PBE0-D3(BJ)//ωB97X-D3(BJ) predicts that the gas-phase dipolar dissociation e⁻ + SiF4(NH3) → SiF4⁻ + NH3⁺ + e⁻ (remark: not checked against measurements) has a minimum energy thermochemically required for the reaction at 0 K of 10.59 eV.
hybrid DFT (HSE06) predicts that a chromium atom occupying a gallium lattice site (CrGa) in indium gallium zinc oxide [#160] (ordered model, charge +1, 2 unpaired electrons) has an on-site force constant of Cr along the softest direction of 15.8 eV/Å², an intermediate principal value of the onsite force-constant tensor Φii of the chromium atom of 40.0 eV/Å² and an on-site force constant of Cr along the stiffest direction of 40.0 eV/Å².
r2SCAN+rVV10 predicts that the ligand transfer F* + GeCl4 → Cl* + GeFCl3, which hands Cl to a top Zr atom (originally bonded to 6 F) on β-ZrF4(100) slab (1.54 nm² cell) has a change in zero-point energy from the adsorbed state to the transition state of 0.00 eV, a difference in zero-point vibrational energy between the transition state and the separated reactants of 0.03 eV, a zero-point vibrational energy correction to the adsorption energy before reaction of 0.03 eV and a ZPVE correction to ΔE_rxn (separated products relative to separated reactants) of 0.00 eV.
LAK + Landauer transport gives Cu substituting for Al at the asymmetric 31° grain boundary (-5 -3 4)/(-3 2 1) in θ-CuAl2 (lowest arrangement found, 7.25 antisite atoms per nm²) (remark: the same calculation in r2SCAN missed its lab check on pure metals' clean boundaries; may depend on the cell's size) a RA product of 1.39 fΩ m², a mean electron reflectivity seen from the (-5 -3 4) grain of 57.0 %, a mean electron reflectivity seen from the (-3 2 1) grain of 55.6 % and a G/A (Landauer) of 0.4059 ×10¹⁵ S/m².
hybrid DFT (HSE06) predicts that Sb on Si's site next to interstitial N in diamond cubic Si [Fd-3m] (charge +1, spin 1/2, about Cs symmetry, nucleus: Si with 4 Si at 2.33 to 2.36 Å, 3.72 Å from the atom with the most spin, mean of 2 alike) (remark: sensitive to the k-mesh; the isotropic part lacks core polarization) has an eigenvalue of A(²⁹Si) closest to zero of -20.1 MHz, a ²⁹Si hyperfine parameter A2 (principal values ordered by magnitude) of -20.9 MHz and a ²⁹Si HF tensor principal value Aii (largest in magnitude) of -31.5 MHz.
DFT (PBEsol) predicts that Al-substituted wurtzite ZnO (cation-site fraction 12.5%) with compensating cation vacancies (cation-site fraction 6.25%) (stress-free, one quasi-random Zn39Al6O48 cell, single domain) (remark: not checked against measurements) has an elastic constant C11 of 180 GPa, an elastic constant C12 of 103 GPa, an elastic constant C13 of 90 GPa, an elastic constant C33 of 183 GPa and an elastic constant C44 of 36 GPa.
ωB97M-V//ωB97X-D3(BJ) gives the gas-phase dissociation HfH2F2⁻ → HfHF2⁻ + H (remark: not checked against measurements) an E_diss at 0 K of 2.92 eV.
transition-state theory on r2SCAN+rVV10 predicts that one Ar atom in a-Al2O3 (at one cell's bottleneck, in a ring of 6 Al and 6 O atoms, centred 0.88 Å from the nearest atom of the undisturbed glass, closest contact Ar to Al 2.22 Å) (remark: not checked against measurements; a learned potential made the glass; bonds of the glass change; a lower path may be missing; uncertain by an order of magnitude or more; a real film may be far more permeable) has a cell-specific log10 permeability (mol/(m s Pa), dilute gas, T = 25 °C) of -106.3, a cell-specific log10 permeability (mol/(m s Pa), dilute gas, T = 200 °C) of -72.4 and a cell-specific log10 permeability (mol/(m s Pa), dilute gas, T = 400 °C) of -55.2.
RPBE//rev-vdW-DF2 predicts that the loss of one O atom from adsorbed MoO2Br2 to the Mo(110) surface, leaving MoOBr2* and O*, at a silicon precoverage of 10.7 atoms per nm² (1.12 nm² cell) (remark: the barrier may be far too high, as the path may not begin at the reactant's lowest pose; only an estimate, as no saddle converged) has a transition-state energy referenced to the vapour-phase reactant of 0.16 eV and a ΔEa,app (covered − clean), with gas-phase reference states of 3.14 eV.
ωB97M-V//r2SCAN+rVV10 gives the reaction imidazole → N2C3H3* + H* (by N-H scission) on amorphous HfO2 with 6.7 OH per nm² (1.19 nm² cell) (remark: not checked against measurements; one patch of a glass that a learned potential made) a reaction energy to the adsorbed products, relative to the separated reactants of -0.99 eV.
optB88-vdW//rev-vdW-DF2 gives the dissociation of adsorbed HCN into adsorbed CN and H on Ru(10-11) (remark: not checked against measurements) a ΔE_rxn (species adsorbed separately) of -0.28 eV.
ωB97M-V//ωB97X-D3(BJ) gives the gas-phase dissociation SiHMe(OEt) → SiMe(OEt) + H (remark: not checked against measurements) a dissociation energy at 0 K of 2.13 eV.